With r2SCAN, we obtain for RuSc$_{2}$ [I4/mmm, #139] an ω$_{p}$ of 1.24 eV, an RMS Fermi velocity of 3.27 ×10⁵ m/s, a bulk resistivity × electron mean free path of 114 ×10⁻¹⁶ Ω m², a plasma frequency along the direction where it is lowest of 0.82 eV, a maximum plasma frequency of 1.81 eV and a ρλ product along the best axis of 55.6 ×10⁻¹⁶ Ω m².